SCAN predicts that orthorhombic PbHg2ZnTe3S (space group Pmm2, #25) (remark: doubtful: it includes the strain energy of another functional's geometry) has a ΔE_mix vs. Pmm2 PbHg2ZnTe4 and Pmm2 PbHg2ZnS4 of 14.02 meV atom⁻¹.